{"formula": "AgVNO5", "sg": "P-1, triclinic", "xc": "r²SCAN+U+rVV10", "calculated electronic band gap [eV]": 0.18}
{"formula": "MnPd4B", "sg": "Cmmm", "xc": "r2SCAN", "mass density [g/cc]": 9.57, "energy relative to competing phases [meV/atom]": 101, "cohesive energy E_c [eV/atom]": 4.61, "D(E_F) [per eV per atom]": 0.17}